Calculations on YPt2Zn4 in I4/mmm with r2SCAN, from the Fermi surface yield an average plasma frequency of 4.83 eV.